Computed values

1. fluorine incorporated in place of oxygen in an amorphous oxide of In, Ga and Zn in the atomic ratio 4:1:1, O site with O–In bonds of 2.08, 2.12 and 2.13 Å before defect formation, εF at the CBM, μ = ½E(F2) and ½E(O2): hybrid DFT (HSE06) (remark: a learned potential made the glass; not checked against measurements; one site in one model) formation energy of the defect in the +1 charge state -1.58 eV
2. a-InGaZnO (In:Ga:Zn = 5:1:6), O atom (neighbours Zn at 1.95 Å (which has 4 O), Zn at 1.97 Å (4 O), In at 2.03 Å (5 O); 2.95 Å from the defect) at an O vacancy holding one H (charge -1; as H on metal; the missing O was bonded to 1 In, 1 Ga and 1 Zn; nearest metals Ga at 1.6 Å, In at 2.2 Å, Zn at 2.9 Å, In at 3.3 Å and In at 3.5 Å): HSE06 on r²SCAN geometries (remark: such values missed their lab check; a learned potential made the glass; it may ionize in a larger cell; metals trap two of the electrons, and in HSE06 such forms are almost never as stable as charge +1; the sign means little, as η is near 1) nuclear quadrupole coupling constant C_Q of ¹⁷O 4.83 MHz, EFG asymmetry parameter η 0.96
3. amorphous indium gallium oxide with an atomic In:Ga ratio of 1:5, Ga atom (neighbours O at 1.86, 1.87, 1.88 and 1.92 Å; nearest metal Ga at 3.01 Å; 2.22 Å from the defect) at an O vacancy (charge +1; the missing O was bonded to 1 In and 3 Ga; nearest metals Ga at 1.9 Å, Ga at 2.2 Å, Ga at 2.3 Å, In at 2.5 Å and Ga at 3.4 Å): HSE06 on r²SCAN geometries (remark: a learned potential made the glass; this form is never the stable one in HSE06) local s spin magnetization inside the PAW sphere 0.010 electrons, p spin population ρp inside the atom's PAW sphere 0.010 electrons, d-orbital spin population in the atom's PAW sphere 0.005 electrons
4. orthorhombic YF3 [Pnma], Ge on Y's site: DD-RSH-CAM (remark: this method missed its lab check on levels) spectral width of the emission at T = 300 K (h⁺ capture, initial q = -2) 0.84 eV
5. Cl-covered Si(001)-2×1, reaction GeH4(g) + Cl* → H* + GeH3Cl(g) (exchange with a surface group; the two bonds swap partners) at a surface Ge atom next to Si, 2.36 nm² cell: ωB97M-V//r²SCAN+rVV10 (remark: not checked against measurements) activation barrier relative to the adsorbed state 1.41 eV, apparent barrier referenced to separated reactants 1.25 eV, reverse barrier height with respect to the products in their adsorbed state 1.40 eV, effective energy barrier including the desorption step (largest climb from any state to any later state) 1.41 eV
6. the Al adatom on Ca-terminated C15 Al2Ca(100), ideal cut, lowest-energy termination: PBEsol + transition-state theory with r²SCAN vibrations (remark: the same calculation in r2SCAN missed its lab check on pure metals' adatoms; this ideal face wouldn't be stable in equilibrium) defect diffusion coefficient at 300 °C along the faster of two perpendicular surface axes (log10 of the value in cm²/s) -6.9, common logarithm of the thickness–diffusivity product δD (cm³/s) for surface mass transport at 100 °C, stoichiometric crystal, faster of two perpendicular surface directions -24.4, common logarithm of the thickness–diffusivity product δD (cm³/s) for surface mass transport at 300 °C, stoichiometric crystal, faster of two perpendicular surface directions -19.3, common logarithm of the thickness–diffusivity product δD (cm³/s) for surface mass transport at 400 °C, stoichiometric crystal, faster of two perpendicular surface directions -17.9
7. 4H-carborundum, C_i–Al_Si pair, 4H polytype, charge 0, spin 1/2, on the quasi-cubic site of Si, about Cs symmetry, nucleus: C with 1 C at 1.28 Å, 2 Si at 1.80 to 1.98 Å and 1 Al at 2.17 Å, part of the defect and with the most spin, mean of 2 alike: r²SCAN on HSE06 geometries Voronoi atomic spin population ρ 0.283 electrons
8. one Mo atom on defect-free freestanding single-layer InSe, transition state for permeation through the layer: r²SCAN+rVV10 (remark: the top is a crossing of two electronic states; the highest hop lies on one face, not in the crossing) distance from the sheet's mid-plane 3.76 angstrom, Mo Bader charge 0.62 e, shortest Mo-Se distance 2.61 angstrom, shortest Mo-In distance 2.95 angstrom, energy required to deform the sheet 0.40 eV
9. Si2Cl6 adsorbed on amorphous InGaZnO4 with 6.9 OH per nm², coverage 0.86 per nm², intact: HSE06-D3//r²SCAN+rVV10 (remark: not checked against measurements; one small patch, and a learned potential made the glass; the surface is metastable, as it has a lower form; at best metastable, as a reacted form is lower in r2SCAN+rVV10; a bond of the surface opens) binding energy to the surface (negative if bound) -1.70 eV
10. the aqueous equilibrium [TeO(OH)5]⁻ + C6H8O7 ⇌ [Te(C6H5O7)(OH)4]⁻ + 2 H2O, ligand, in any protonation state: citrate: r²SCAN-D4/SMD//B3LYP-D4 with no outer waters (remark: not checked against measurements, and ωB97M-V/SMD's mean absolute error on binding constants is 8.1 log units) log K at 25 °C 7.9
11. gas-phase ligand exchange Si(CH3)3(N(CH3)2) + AlH3 → SiH(CH3)3 + AlH2(N(CH3)2): ωB97M-V//ωB97X-D3(BJ) (remark: not checked against measurements) activation enthalpy at 298 K relative to the separated reactants on the singlet surface -15.8 kJ/mol
12. the reaction HCOOH* → CHOH* + O* on Mo(110) precovered with 10.7 F per nm², 1.12 nm² cell: RPBE//rev-vdW-DF2 (remark: not checked against measurements; the layer rearranges into a higher form than its reference, and a lower one may exist; the layer has a lower arrangement that the search missed) ΔE of reaction with adsorbates at infinite separation -1.00 eV